{"formula": "amorphous InGaZnO4 (cooled at 3 K/ps)", "case": "O atom (bonded to 2 In, 1 Ga and 1 Zn at 2.12 to 2.19 Å), defect-free, quenched sample 8", "xc": "r2SCAN meta-GGA", "remark": "such values missed their lab check; a learned potential made the glass", "¹⁷O quadrupolar coupling constant C_Q [MHz]": -2.05, "quadrupole asymmetry parameter η": 0.86}